Calculated properties

formula  symmetry  functional  remark  calculated band gap [eV]
Na3CeNp2Te6  C2/m  HSE06 hybrid DFT  -  1.28
Li2SiO3  Cmc21  HSE06 hybrid DFT  -  7.17
hexagonal In3Sb  No. 194  HSE06 hybrid DFT  -  0.00
monoclinic Tl3La2HoTe6  No. 12  HSE06 hybrid DFT  4f levels left out  1.19
orthorhombic NaBaAlS3  No. 62  HSE06 hybrid DFT  -  3.65
tetragonal Ta2NbRh9  No. 123  r2SCAN meta-GGA  -  0.00
Tl4TeSe  P21/m  r2SCAN+rVV10  -  0.58
trigonal KYMgCl6  No. 163  HSE06 hybrid DFT  -  6.66
trigonal Pt2TeS6  No. 162  HSE06 hybrid DFT  -  0.28
tetragonal Ca2PdCu3Ga4  No. 115  r2SCAN meta-GGA  -  0.00
triclinic Cu2NiMn3(PO4)6  No. 1  r2SCAN+U  -  1.02
hexagonal Ti4GeN3  No. 194  HSE06 hybrid DFT  -  0.00
CuZn2Ga8  P4/mmm  r2SCAN meta-GGA  -  0.00
orthorhombic La4PdPt3  No. 25  r2SCAN meta-GGA  -  0.00
orthorhombic RbMg2Cd2Sb3  No. 47  HSE06 hybrid DFT  -  0.80
Y2MgPt4Al3  P-4m2  r2SCAN meta-GGA  -  0.00